Computed values

RaPd2P2 (radium palladium phosphide) in P4/mmm by r2SCAN => electrical resistivity at 300 K 19.9 μΩ·cm
intermetallic TiCo2Be in Fm-3m by PBEsol => electrical resistivity at 300 K 11.6 μΩ·cm
intermetallic VRe in Pm-3m by PBEsol => electrical resistivity at 300 K 9.2 μΩ·cm
ZrNbGaC in P-6m2 by PBEsol => electrical resistivity at 300 K 44.7 μΩ·cm
LiPd2CuH in P4/mmm by PBEsol => electrical resistivity at 300 K 8.1 μΩ·cm
LiTh2AlSi2 (lithium thorium aluminum silicide) in P-6m2 by r2SCAN => electrical resistivity at 300 K 24.7 μΩ·cm
Zr2AsTe2 in R-3m by PBEsol => electrical resistivity at 300 K 39.1 μΩ·cm
TiTcAs2 (titanium technetium arsenide) in Pmc21 by r2SCAN => electrical resistivity at 300 K 111.1 μΩ·cm
ThBeGe (thorium beryllium germanide) in P63/mmc by PBEsol => electrical resistivity at 300 K 11.7 μΩ·cm
MgPb2H (magnesium lead hydride) in P4/nmm by PBEsol => electrical resistivity at 300 K 27.8 μΩ·cm
UZr2C3 (uranium zirconium carbide) in Immm by PBEsol => electrical resistivity at 300 K 13.4 μΩ·cm
intermetallic RhPtBe2 in Fm-3m by r2SCAN => electrical resistivity at 300 K 2.8 μΩ·cm
YAuSi (yttrium gold silicide) in P-6m2 by r2SCAN => electrical resistivity at 300 K 31.9 μΩ·cm
La2AsI2 in P-3m1 by PBEsol => electrical resistivity at 300 K 43.5 μΩ·cm
PbLu2CaPo2 in P-3m1 by PBEsol => electrical resistivity at 300 K 52.0 μΩ·cm
intermetallic YPaPt4 in I4mm by PBEsol => electrical resistivity at 300 K 11.1 μΩ·cm